Task: estimate the DFT-HSE06 result for Si on N's site with added H near the interface of Si3N4 on the polar faces of GaN (3.9 Å into the GaN from interface 1, the Ga face, (0001), of GaN against Si3N4) (remark: one site in one model; its depth differs with its charge).
Answer: total spin magnetization in charge state +3 1 Bohr magnetons and max. Hirshfeld spin per atom (Ga, q = +3) 0.21 Bohr magnetons

Task: estimate the HSE06 on r2SCAN geometries result for Pd substituting for Ge at the 90° Shockley partial in cubic Ge (germanium) in Fd-3m (Burgers vector 1/6⟨112⟩, line along ⟨110⟩, glide plane (111), core structure: glide set, with the double-period reconstruction, one defect per 16.1 Å of line) (remark: not checked against measurements; an electronic state is unsure).
Answer: ground-state charge of the core-segregated defect with E$_F$ at the middle of the band gap -2 e, equilibrium charge state q in the bulk for E$_F$ = E$_{VBM}$ + E$_g$/2 0.00 e, charge transition level ε(0/-2) at the dislocation core, relative to the bulk VBM 0.31 eV, bulk defect level (+1/0) above E$_v$ 0.07 eV, bulk defect level (0/-1) above E$_v$ 0.44 eV and bulk defect level (-1/-2) above E$_v$ 0.65 eV

Q: What does RPBE give for tetragonal SiO$_2$ (silica) in P4$_1$2$_1$2 (tetragonal α-cristobalite, [110] tension, other five stress components relaxed) (remark: the same calculation in r2SCAN missed its lab check; in r2SCAN an instability sets in before the peak; the crystal gives way abruptly)?
A: The ideal tensile strength (ITS, first local maximum in true stress) is 56.5 GPa.

Q: What does ωB97M-V//ωB97X-D3(BJ) give for the gas-phase dissociation Mg(SiMe3)2⁻ → Mg(SiMe3)⁻ + SiMe3 (remark: not checked against measurements)?
A: The dissociation energy D_0 is 1.82 eV.